First-principles data

Within r2SCAN+rVV10, cubic Li2S(111) with an antifluorite Na2O(111) overlayer, lattice match 2 is found to have an interfacial work of separation of 0.678 J/m², a closest atomic contact across the interface of 1.76 angstrom and an interfacial dipole of -0.753 eV.